{"formula": "dehydrated amorphous SiO2 surface exposing strained silicon atoms and bearing 1.4 free OH groups per square nanometer", "case": "C atom (bonded to 2 H, O and C) of intact adsorbed BuOH, coverage 0.69 per nm²", "xc": "r²SCAN+rVV10", "remark": "one small patch, and a learned potential made the glass; the surface is metastable, as it has a lower form", "bond length d(C-H) [Å]": 1.09, "bond length d(C-O) [Å]": 1.49, "length of the C–C bond [Å]": 1.51, "height relative to the topmost heavy atom of the surface before adsorption [Å]": 0.9}